HSE06 with spin–orbit coupling gives electrons in Sn3TeS8 (space group R-3m) a largest ratio of power factor to scattering time at 300 K of 5.6 ×10¹⁰ W/(m K² s), a largest ratio of power factor to scattering time at 600 K of 15 ×10¹⁰ W/(m K² s) and a largest ratio of power factor to scattering time at 900 K of 28 ×10¹⁰ W/(m K² s). r2SCAN+rVV10 predicts that monoclinic ordered BaTe0.25Se0.25S0.5 (space group P2/m) (remark: without LO-TO splitting) has a maximum zone-center phonon frequency (no LO-TO splitting) of 195 cm-1. DFT (r2SCAN) predicts that the O 1s level in brownmillerite Ba2In2O5 (reference: IrO2, in space group 136) has a core-electron binding energy (CEBE) measured from the VB top of 528.12 eV, a XPS chemical shift of -1.88 eV, an initial-state shift of -3.15 eV and a screening contribution to ΔEB of 1.27 eV. HSE06 with spin–orbit coupling predicts that holes in Ag3SbS4 (space group Pmn21) has a Seebeck coefficient α for a doping density of 1e+18/cm³ at 300 K of 494 uV/K, a Seebeck coefficient α for a doping density of 1e+19/cm³ at 300 K of 301 uV/K, a Seebeck coefficient α for a doping density of 1e+20/cm³ at 300 K of 148 uV/K and a Seebeck coefficient α for a doping density of 1e+21/cm³ at 300 K of 72 uV/K. DFT (r2SCAN) predicts that monoclinic Mn2RhSe4 (space group Cm) (T/K = 300) has a phonon frequency at which cumulative κ_lat reaches 50% of the total of 48 cm-1 and a phonon frequency at which cumulative κ_lat reaches 90% of the total of 103 cm-1. hybrid DFT (HSE06) gives conduction electrons in hexagonal ErCuPb (space group P63mc) a Seebeck coefficient α for a doping density of 1e+18/cm³ at 900 K of -27 uV/K, a Seebeck coefficient α for a doping density of 1e+19/cm³ at 900 K of -27 uV/K, a Seebeck coefficient α for a doping density of 1e+20/cm³ at 900 K of -27 uV/K and a Seebeck coefficient α for a doping density of 1e+21/cm³ at 900 K of -29 uV/K. HSE06 with spin–orbit coupling gives conduction electrons in orthorhombic Ba4B2ON4 (space group Cmce) a Seebeck coefficient α for a doping density of 1e+18/cm³ at 600 K of -703 uV/K, a Seebeck coefficient α for a doping density of 1e+19/cm³ at 600 K of -504 uV/K, a Seebeck coefficient α for a doping density of 1e+20/cm³ at 600 K of -306 uV/K and a Seebeck coefficient α for a doping density of 1e+21/cm³ at 600 K of -114 uV/K. r2SCAN+rVV10 gives In4Se3S (space group P63mc) (at 300 K) a single-grain lattice thermal conductivity κl (a axis, 100 nm grain) of 6.1 W/m·K, an intragranular κ_lat along the b axis (grain size 100 nm) of 6.1 W/m·K and a κL along c in a single 100 nm grain of 0.38 W/m·K. DFT (r2SCAN) predicts that tetragonal Al2IrO6 (space group P42/mnm) has a magnetization M of 0.00 μB/atom. r2SCAN+U predicts that tetragonal MgTaMoO6 (space group P42nm) has an enthalpy of formation of -2.72 eV per atom. DFT (r2SCAN) predicts that hexagonal La4MnOSe6 (space group P63mc) has an energy above the convex hull of 5 meV atom⁻¹, a cohesive energy of 5.41 eV per atom and a crystallographic density Dx of 6.16 g/cm³. DFT (r2SCAN) predicts that monoclinic ordered AgGaSe1.5S0.5 (space group C2) has a Ga–S nearest-neighbor distance of 2.31 Å, a Ga–Se nearest-neighbor distance of 2.41 Å and an Ag–S nearest-neighbor distance of 2.52 Å.